Calculated properties

VWSe₄, atomically thin sheet by LDA (remark: doubtful) => work function Φ 5.53 eV
TiSnTaS6, sheet by LDA (remark: doubtful) => work function Φ 5.95 eV
NbS2, sheet, on the lattice of NbSe2 by r2SCAN => work function Φ 6.29 eV
VSnS₄, atomically thin sheet by PBEsol => work function Φ 6.04 eV
VPtSe₄, atomically thin sheet by PBEsol => work function Φ 5.19 eV
ordered Hf₀.₅Ti₀.₅Se₂, atomically thin sheet, uniaxial ε = +2% along the shortest lattice translation by PBE => work function Φ 5.31 eV
tantalum disulphide (TaS₂), atomically thin sheet, under an in-plane biaxial strain of +4% by PBE => work function Φ 6.03 eV
carbon (C), atomically thin sheet, uniaxially strained in-plane by +2%, normal to a shortest lattice vector by r2SCAN => work function Φ 4.34 eV
MnFeBr₄, atomically thin sheet by LDA => work function Φ 5.57 eV
PbGeCTe, atomically thin sheet by PBE (remark: doubtful) => work function Φ 3.16 eV
HfSnSe₄, atomically thin sheet by WC => work function Φ 5.92 eV
TiSSe, atomically thin sheet by PBE (remark: doubtful) => work function Φ 5.40 eV
AuGaSeTe, atomically thin sheet by rSCAN (remark: doubtful) => work function Φ 5.39 eV
WNbTe4, sheet, -1% biaxial strain in its plane by LDA => work function Φ 5.02 eV
germanium (Ge), atomically thin sheet by BLYP => work function Φ 4.46 eV
GeSe2, sheet by PBE (remark: doubtful) => work function Φ 5.64 eV
HfSnS2Se2, sheet, +3% uniaxial strain in its plane, at right angles to a shortest lattice vector by PBE+SOC (remark: doubtful) => work function Φ 5.76 eV
Cd₂AsBr, atomically thin sheet, uniaxially strained in-plane by +0.8%, normal to a shortest lattice vector by PBE => work function Φ 4.57 eV
WTaSTe₃, atomically thin sheet by LDA (remark: doubtful) => work function Φ 5.02 eV
Ta3TiSe8, sheet by PBE => work function Φ 4.89 eV
Ta₃CrSe₈, atomically thin sheet by LDA => work function Φ 5.01 eV
nickelous oxide (NiO), atomically thin sheet, uniaxially strained in-plane by +2.4%, normal to a shortest lattice vector by PBEsol => work function Φ 5.01 eV
niobium(IV) selenide (NbSe₂), atomically thin sheet, in-plane uniaxial ε = +1.5%, ⊥ shortest lattice translation, other dimensions kept constant by PBE => work function Φ 5.56 eV
Sn₃WS₄Se₄, atomically thin sheet by LDA (remark: doubtful) => work function Φ 5.57 eV
TiSnS₄, atomically thin sheet by WC (remark: doubtful) => work function Φ 6.40 eV
ordered W₀.₅Mo₀.₅O₃, atomically thin sheet, under an in-plane biaxial strain of +1.6% by PBEsol (remark: doubtful) => work function Φ 8.71 eV
zinc aluminum sulfide (ZnAl₂S₄), atomically thin sheet by PW91 (remark: doubtful) => work function Φ 6.58 eV
ZrSnSe₂Te₂, atomically thin sheet, under an in-plane biaxial strain of +1.5% by PBE (remark: doubtful) => work function Φ 5.65 eV
tin ditelluride (SnTe₂), atomically thin sheet by PBE => work function Φ 5.12 eV
NbMoSe₄, atomically thin sheet, under an in-plane biaxial strain of -1.6% by PBEsol => work function Φ 5.49 eV
ordered Ta₂Se₀.₅S₀.₅, atomically thin sheet by HSEsol (remark: doubtful) => work function Φ 3.82 eV
ordered NbSe₀.₅Te₁.₅, atomically thin sheet by LDA => work function Φ 5.30 eV